PBEsol gives In5GaAl2N4Sb4 [Pm] a ΔH_f of 0.10 eV atom⁻¹.
LDA gives Ba2TlPCl2 [P-6m2] (+4.5% biaxial strain in the (0001) plane) (remark: doubtful: the gap is so narrow that the bands may be inverted) a direction-averaged hole mass m_h (harmonic mean) of 0.794 m_0.
OFR2 predicts that Pd3AuSn6 [R-3m] has a DOS within ~0.2 eV of E_F of 0.334 states/eV per atom.
HSE06 predicts that Sc3HfZn4 [P4/mmm] has a single-crystal elastic constant C33 of 124.2 GPa, a single-crystal elastic constant C44 of 81.70 GPa, a ν (Hill average) of 0.244, a speed of sound (longitudinal, polycrystalline) of 4.963 km s⁻¹, a speed of sound (shear waves, polycrystal) of 2.886 km s⁻¹ and a θ_D^el of 359.7 K.